ordered MoSe1.6Te0.4, freestanding sheet / r²SCAN+rVV10 / valence band maximum below the vacuum level: 5.44 eV
Ni2La2Ca(100) slab in Cmmm, No. 65, 4.1 Å film / DFT-PBEsol / workfunction: 2.28 eV
CrLiRb2I6, film, in (10-10) orientation,, about 14 Å thick (on the ordered crystal's own axes) / DFT-HSE06 / largest atomic spin magnetic moment: 3.228 μB
Al3Fe2(001) slab in I4/mmm, No. 139, 21.4 Å film / DFT (LDA) (remark: doubtful: it includes the strain energy of another functional's geometry) / surface formation energy: 1.28 J m⁻²
CsBr2F in P4/mmm, No. 123 / r²SCAN+rVV10 (remark: doubtful) / hole effective mass mh* harmonically averaged over directions: 1.859 m_0
NiPdTe(010) slab in Pnma, No. 62, 7.5 Å film / PET-OMat-S (machine-learned potential) / surface formation energy: 0.73 J m⁻²
GaB2P3 in P3m1, Zn substituting for Ga (site 1 of 2), 1 in 8 / vdW-DF3-opt1 (remark: doubtful: it includes the strain energy of another functional's geometry) / ΔE_sub: -0.21 eV
W2TaS3Se3 in Cm, No. 8, freestanding sheet, 2 layers / rVV10 (remark: doubtful) / workfunction: 5.29 eV